An O atom (bonded to 1 In, 1 Ga and 1 Zn; 3.79 Å from the defect) at an O vacancy (charge 0; the missing O was bonded to 2 In, 1 Ga and 1 Zn; nearest metals Ga at 2.0 Å, Zn at 2.5 Å, In at 2.6 Å, In at 2.9 Å and Zn at 3.3 Å) in underdense amorphous InGaZnO4 of density 4.75 g/cm³ was studied in r²SCAN (remark: not checked against measurements; a learned potential made the glass; with the core hole its sign may differ), where its ΔE_B(O 1s, initial state) with respect to the pristine-film O average equals -0.33 eV and its initial-state O 1s core-level shift (CLS) from the same atom's binding energy in the pristine structure equals 0.08 eV.